| crystal | symmetry | case | method | remark | result |
|---|---|---|---|---|---|
| gas-phase addition of H₂O onto W((CH₃)₃CN)2(N(CH₃)₂)2, yielding the adduct W((CH₃)₃CNH)((CH₃)₃CN)(N(CH₃)₂)2(OH) | - | - | r2SCAN-D4//ωB97X-D3(BJ) | not checked against measurements | enthalpy of activation at 298 K (singlet pathway, from separated reactants) 18.7 kJ mol⁻¹ |
| rhombohedral LAO | R3̄c | Al vacancy, net spin 1 μB at charge -2 and 0 μB at charge -3 | DD-r2SCAN | one charge is never the lowest (negative U); the carrier changes its orbital on the way; such barriers missed their lab check, and real ones can be far lower | classical electron trapping barrier from configuration-coordinate potential energy curves, defect charge -2 before capture 1.52 eV; Eb (Marcus), hole capture, q = -3 0.00 eV |
| OH⁻-induced Si–Si bond breaking in water at a SiH-Si vertex of the H-passivated Si10 cage mimicking Si(111) | - | 3 further explicit waters, etchant at 1 mol/L, associative path | ωB97M-V/SMD//B3LYP-D4 | this method missed its lab check | free energy of the pre-reaction complex with respect to the isolated reactants at 25 °C 28.7 kJ mol⁻¹; first transition-state free energy referenced to the reactants at infinite separation (silicon–oxygen bond formation, 25 °C) 56.9 kJ mol⁻¹; ΔG(INT1, adduct) at 25 °C relative to separated reactants 27.3 kJ mol⁻¹; Gibbs free energy of the second intermediate (bond cleaved, new group on the central atom) relative to the separated reactants at 25 °C 24.5 kJ mol⁻¹; free energy of the third activated complex (H transfer) relative to the sum of the individual reactant free energies at 25 °C 53.7 kJ mol⁻¹; Gibbs free energy change from the separated reactants to the product complex at 25 °C -50.0 kJ mol⁻¹ |
| reaction Ru(cymene)(chd)* → Ru(chd)* + cymene* on Ru(10-15) | - | chd: 1,3-cyclohexadiene, cymene: p-cymene | harmonic transition-state theory on rev-vdW-DF2 | this method missed its lab check on barriers; the barrier may be too low, as DFT didn't follow the whole path | log10 of the reverse rate constant in s⁻¹ at 300 °C, per site at unit coverages 2.2 |
| wurtzite InN | P63mc | Ag on In's site | hybrid DFT (HSE06) | a further charge may be stable; this method missed its lab check | maximum stable charge state 2 e; lowest stable charge state q 0.00 e |
| (Si_WV_Se) pair in suspended monolayer 2H-WSe₂ | - | - | rev-vdW-DF2 | such values missed their lab check | (+/0) level relative to the valence band maximum 0.00 eV; (+/0) level's depth below the conduction band minimum 1.60 eV; CTL (+1/0) w.r.t. vacuum -5.31 eV; (0/−) level relative to the valence band maximum 1.00 eV; (0/−) level's depth below the conduction band minimum 0.60 eV; CTL (0/-1) w.r.t. vacuum -4.31 eV |
| α-Al2O3 | R-3c | C on O's site next to interstitial Cu, charge -1 | DFT (r2SCAN) | such values missed their lab check, which had only other elements | initial-state ΔBE(Al 2p) vs. defect-free crystal (single atom at r = 1.8 Å from defect center) -1.38 eV; initial-state ΔBE(Al 2p) vs. defect-free crystal (single atom at r = 2.0 Å from defect center) -1.43 eV; initial-state ΔBE(Al 2p) vs. defect-free crystal (single atom at r = 2.1 Å from defect center) -1.28 eV; initial-state ΔBE(Al 2p) vs. defect-free crystal (single atom at r = 2.7 Å from defect center) -1.33 eV; initial-state ΔBE(Al 2p) vs. defect-free crystal (single atom at r = 2.9 Å from defect center) -0.21 eV; initial-state ΔBE(Al 2p) vs. defect-free crystal (single atom at r = 3.1 Å from defect center) -0.25 eV |
| reaction CoCp2* + O* → Co(Cp)* + cyclo[CH(O)CHCHCHCH]* on Co(0001) | - | - | harmonic transition-state theory on RPBE//rev-vdW-DF2 | only an estimate, as no saddle converged | 200 °C forward rate constant per site at unit coverages, log10(k/s⁻¹) -4.8; 300 °C forward rate constant per site at unit coverages, log10(k/s⁻¹) -1.8; 400 °C forward rate constant per site at unit coverages, log10(k/s⁻¹) 0.3; log10 of the reverse rate constant in s⁻¹ at 300 °C, per site at unit coverages 2.2 |